trigonal Co₅Ag₃ in P3m1, Co-site Zn (site 5 of 5), 20% Zn doping
functional: LDA
density of states N(E) averaged over approximately E_F ± 0.4 eV: 0.808 states/eV per atom
spin polarization near E_F: -55.81 %
net magnetic moment of the simulation cell (spin only): 6.666 Bohr magnetons
maximum local spin moment: 1.731 Bohr magnetons

tetragonal Hf₅Te₄ in I4/m, Hf-site Sn (13-fold site), 1/15 substitution
functional: HSE06
ΔE_sub: 2.01 eV